DFT results

Task: estimate the DFT-r2SCAN result for interstitial O in amorphous Ga-Zn-O with an Ga/Zn atomic ratio of 1/2 (where the defect of charge 0 is a peroxide species, first O coordinated to Ga at 1.86 Å and Zn at 2.09 Å, second to Zn at 1.91 and 2.12 Å) (remark: a learned potential made the glass; not checked against measurements, and a related check on crystals missed; the RPA puts such levels lower in energy; one site in one model).
Answer: transition level below conduction band (0/-2) 1.18 eV

Q: What does DFT-HSE06 give for self-trapped holes (a peroxide at charge +2) in amorphous Ga-Zn oxide (Ga:Zn = 1:1) (on atoms within a few Å of an O site at the top of the valence band, originally bonded to Ga at 1.99 Å, Zn at 2.00 Å, Zn at 2.04 Å, Ga at 2.05 Å) (remark: a learned potential made the glass; not checked against measurements, and a related check on crystals missed; one site in one model)?
A: The transition level below conduction band (+2/0) is 2.00 eV and the transition level above valence band (+2/0) is 0.83 eV.